CoNi3 in P63/mmc, H interstitial by r²SCAN => binding energy of one added H atom -0.19 eV, volume that one added H atom takes up 2.2 Å³, change of the cell's net moment with one H atom added -0.39 μB, net moment lost on adding one H atom 0.39 μB
Sc5Ti2Al13 in P4/mmm, H interstitial by r²SCAN => binding energy of one added H atom 0.98 eV, volume that one added H atom takes up 0.5 Å³, change of the cell's net moment with one H atom added 1.21 μB
Zn2SnGeP4 in I-4, H interstitial by r²SCAN (remark: may include the filling of a band) => binding energy of one added H atom -1.67 eV
ScInTe2 in R-3m, interstitial H by r²SCAN => binding energy of one added H atom -0.86 eV, volume that one added H atom takes up 15.7 Å³, change of the cell's net moment with one H atom added 0.00 μB
Sc3SbTe3 in I4132, interstitial H by r2SCAN+rVV10 => binding energy of one added H atom -1.11 eV, volume that one added H atom takes up 4.1 Å³, change of the cell's net moment with one H atom added 0.00 μB
TaCoGe in F-43m, interstitial H by r²SCAN (remark: in a cell of 12 atoms, may include the filling of a band) => binding energy of one added H atom -1.48 eV
LiScTe2 in Fd-3m, H interstitial by r²SCAN => binding energy of one added H atom -1.48 eV, volume that one added H atom takes up 0.0 Å³, change of the cell's net moment with one H atom added 0.00 μB
Nb3Re in Fm-3m, H interstitial by r²SCAN (remark: in a cell of 16 atoms) => binding energy of one added H atom 0.11 eV, volume that one added H atom takes up 3.0 Å³
CoNi12Ga2Sb in P4/mmm, H interstitial by r²SCAN => binding energy of one added H atom 0.18 eV, volume that one added H atom takes up 1.9 Å³, change of the cell's net moment with one H atom added 0.55 μB, net moment lost on adding one H atom -0.55 μB
Mo3Ir3Pt in P63/m, H interstitial by r2SCAN+rVV10 => binding energy of one added H atom -0.39 eV, volume that one added H atom takes up 2.2 Å³, change of the cell's net moment with one H atom added 0.00 μB
Rh2InGa in P4/mmm, interstitial H by r²SCAN => binding energy of one added H atom -0.83 eV, volume that one added H atom takes up 4.7 Å³, change of the cell's net moment with one H atom added 0.00 μB
IrIn3 in Cmcm, H interstitial by r²SCAN => binding energy of one added H atom -0.29 eV, volume that one added H atom takes up 6.1 Å³, change of the cell's net moment with one H atom added 0.00 μB
W9C4 in R32, H interstitial by r²SCAN => binding energy of one added H atom -0.24 eV, volume that one added H atom takes up 1.7 Å³, change of the cell's net moment with one H atom added 0.00 μB
ZrIrAs in Pnma, H interstitial by r²SCAN (remark: in a cell of 24 atoms) => binding energy of one added H atom -0.71 eV, volume that one added H atom takes up 2.9 Å³
Ga2AlP3 in P3m1, H interstitial by r²SCAN => binding energy of one added H atom -2.05 eV, volume that one added H atom takes up 11.1 Å³, change of the cell's net moment with one H atom added 1 μB
zinc telluride (ZnTe) in F-43m, H interstitial by r²SCAN => binding energy of one added H atom -1.96 eV, volume that one added H atom takes up 11.3 Å³, change of the cell's net moment with one H atom added 0.00 μB
gallium arsenide (GaAs) in P42/mnm, H interstitial by r²SCAN => binding energy of one added H atom -1.58 eV, volume that one added H atom takes up 1.8 Å³, change of the cell's net moment with one H atom added 0.00 μB
GaTaN2 in P63/mmc, H interstitial by r²SCAN (remark: sensitive to the k-mesh, may include the filling of a band) => binding energy of one added H atom -1.37 eV
Sc3Zr3Ni2 in Amm2, H interstitial by BEEF-vdW (remark: in a cell of 16 atoms) => binding energy of one added H atom 0.80 eV, volume that one added H atom takes up 2.9 Å³
NbPt3 in Pmmn, H interstitial by r²SCAN => binding energy of one added H atom -0.62 eV, volume that one added H atom takes up 3.0 Å³, change of the cell's net moment with one H atom added 0.00 μB
ordered RhSb0.25As0.75 in Pm, H interstitial by r2SCAN+rVV10 (remark: in a cell of 16 atoms) => binding energy of one added H atom -1.09 eV, volume that one added H atom takes up 6.6 Å³
LaCo9Ge4 in I4/mcm, H interstitial by r²SCAN => binding energy of one added H atom 0.36 eV, volume that one added H atom takes up 2.6 Å³, change of the cell's net moment with one H atom added 0.09 μB, net moment lost on adding one H atom -0.09 μB
Y6Ni23 in R3m, H interstitial by r²SCAN => binding energy of one added H atom 0.42 eV, volume that one added H atom takes up 1.5 Å³
Ta8MoN9 in R3m, H interstitial by r²SCAN => binding energy of one added H atom -1.41 eV, volume that one added H atom takes up 2.8 Å³, change of the cell's net moment with one H atom added 0.00 μB